When a sheet of SnCuO2 (P4mm) (1 layer) is calculated with PBE+D3(BJ), the work function φ is 5.09 eV.

Measurements on TiO (phase not stated) find a work function of 4.7 eV (photoemission spectroscopy). We ran DFT (r2SCAN) on the (010) surface of alpha-TiO (C2/m) (4.1 Å film) and found that its work function φ is 2.62 eV.

When the orthorhombic PtNiSi<sub>2</sub> (010) surface (#26) (film thickness 11.6 Å) is calculated with r2SCAN+SOC, the work function φ is 4.72 eV.

We ran DFT-PBEsol on the B2 YIr (110) surface (film thickness 4.8 Å) and found that its work function φ is 3.53 eV.

In experiments on Ni (Fm-3m), the work function is 5.15 eV (clean metal electrode). When the hexagonal close-packed nickel (0001) surface (film thickness 16.3 Å) is calculated with DFT-PBE, the work function φ is 5.08 eV.

In the lab, TiN (Fm-3m) shows a work function of 3.74 eV (approximate value). We ran AM05 on the δ-titanium nitride (001) surface (film thickness 6.3 Å) and found that its work function φ is 2.78 eV.

We ran optB86b-vdW on a two-dimensional structure of monoclinic HfNbSe<sub>4</sub> (#10) (1 monolayer) and found that its work function φ is 5.13 eV.

We ran DFT-PBE on the orthorhombic Ti<sub>5</sub>CN<sub>4</sub> (010) surface (#71) (film thickness 4.3 Å) and found that its work function φ is 2.81 eV.

We ran WC on the orthorhombic NiCu<sub>2</sub> (010) surface (#71) (film thickness 8.8 Å) and found that its work function φ is 4.63 eV.

In the lab, NiSi2 (Fm-3m) shows a work function of 5.03 eV. We ran DFT-PBEsol on the (111) surface of NiSi2 (Fm-3m) (12.4 Å film) and found that its work function φ is 4.61 eV.

We ran DFT-PBE on the orthorhombic nickel monoboride (001) surface (#63) (film thickness 7.5 Å) and found that its work function φ is 5.13 eV.

We ran DFT-PBE on the TiAl3-type TaPd<sub>3</sub> (100) surface (film thickness 3.9 Å) and found that its work function φ is 4.88 eV.

When a sheet of Pb3Si2C3 (P3m1) (1 layer) is calculated with rev-vdW-DF2 (remark: doubtful), the work function φ is 4.13 eV.

When the hexagonal RuIr (11-20) surface (#187) (film thickness 5.4 Å) is calculated with PW91, the work function φ is 4.53 eV.

We ran vdW-DF-cx on the orthorhombic MoRuAl<sub>4</sub> (100) surface (#65) (film thickness 9.1 Å) and found that its work function φ is 4.23 eV.

We ran DFT (r2SCAN) on the orthorhombic PtPdGeSi (100) surface (#31) (film thickness 5.4 Å) and found that its work function φ is 4.72 eV.